Calculated properties

hydroxylated (-111) surface of monoclinic ZrO2 with 4.5 bridging OH per nm², recoil ejection of Zr from the surface, outward normal impulse on the zirconium atom, bound to the surface via 6 oxygen neighbors and recessed 2.05 Å from the highest atom, 1.33 nm² simulation cell at 0 K
functional: r2SCAN
mean length of its Zr-O bonds to the surface before the kick: 2.13 angstrom
Bader effective charge of the struck zirconium atom before momentum transfer: 2.61 e
mean Bader charge ⟨q_O⟩ of its bonding partners before the recoil: -1.32 e